Simulation summary

r2SCAN run on Y2ZnTi2S7 in C2/m, no. 12 finished: volume = 19.1 Å³ per atom
r2SCAN+rVV10 run on Zn6Mn2As2Te5(100) in I-4m2, no. 119 finished: surface energy = 0.59 J/m²
r2SCAN+rVV10 run on zinc-blende mercury selenide finished: formation energy = -0.23 eV per atom; vs measured: formation enthalpy -59.5 kJ/mol (298 K)
r2SCAN+rVV10 run on Fr5InTe4 in P-42m, no. 111 finished: magnetic moment = 0.00 μB per atom
HSE06+D3 run on Sb2SiSe5 in P21/c finished: magnetic moment = 0.00 μB per atom
r2SCAN+rVV10 run on LiSrCuSnSe4(110) in I-4, no. 82 (remark: may be polar) finished: surface energy = 0.58 J/m²
r2SCAN run on Lu2VMnC3(31-1) in Cm, no. 8 finished: surface energy = 1.53 J/m²
r2SCAN run on La3MoO6 in C2/m, no. 12 finished: largest atomic moment = 1.03 μB, magnetisation = 0.00 T, lead of parallel spins over the best other order = -182 meV per magnetic atom
r2SCAN run on Cu2MoO3 in P-1 finished: density = 5.79 g/cm³, energy above competing phases = 42 meV/atom, cohesive energy = 5.00 eV/atom, states at Fermi level = 0.15 per eV per atom
r2SCAN run on PtHfTeSe6 in P1, no. 1 finished: volume = 28.8 Å³ per atom
r2SCAN run on Zn3WO6 in C2, no. 5 finished: calculated least direct gap = 1.36 eV
r2SCAN run on TiTcO4 in P21/c, no. 14 finished: shear modulus = 102 GPa, Young's modulus = 268 GPa
r2SCAN+U run on Li2Ni2(SO4)3 in Pbcn, no. 60 finished: formation energy = -1.73 eV per atom
r2SCAN run on silicon nitride in Pnma, no. 62 finished: magnetic moment = 0.00 μB per atom
r2SCAN run on CrAs in P63/mmc, (11-24) surface finished: work function = 4.59 eV
r2SCAN+rVV10 run on In2Hf2(Se2)(P2Se6)Se4 in C2/m finished: density = 5.67 g/cm³, cohesive energy = 3.94 eV/atom
r2SCAN run on In4Hf3O12 in R3, no. 146 finished: formation energy = -2.73 eV per atom
PBEsol run on LiFe3Al4 in I4/mmm, no. 139 finished: volume = 11.8 Å³ per atom
r2SCAN+rVV10 run on CuSn2O3 in P21/c, no. 14 finished: density = 7.07 g/cm³, energy above competing phases = 60 meV/atom, cohesive energy = 4.68 eV/atom, states at Fermi level = 0.10 per eV per atom
derived from r2SCAN and from diffusion Monte Carlo on cohesion (with LDA's fixed nodes) run on SiB2O5 in Pbam, no. 55 finished: cohesive energy per volume by diffusion Monte Carlo = 0.854 eV/Å³
r2SCAN run on Li2CaCrC2H2 in P63/mmc, no. 194 finished: formation energy = -0.14 eV per atom
r2SCAN run on MgCrP in R-3m finished: bulk modulus = 72 GPa
r2SCAN+rVV10 run on NiSnSb2S6 in P-31m, no. 162 finished: magnetic moment = 0.00 μB per atom
the learned potential PET-OMATPES, at its own relaxed structure and not DFT's run on ZrCrSi2 in Pbam, no. 55 finished: volume in a learned potential, at its own relaxed structure = 14.70 Å³ per atom, formation energy in a learned potential, at its own relaxed structures = -0.604 eV per atom, energy above rivals in a learned potential, at its own relaxed structures = 52 meV per atom